Nb<sub>4</sub>C<sub>3</sub> (C2/m, no. 12) was studied in DFT (PBEsol), where its ρ(300 K) equals 20.5 μΩ cm.
Within DFT (r2SCAN), BaZn2Ni (R-3m) is found to have a ρ(300 K) of 35.1 μΩ cm.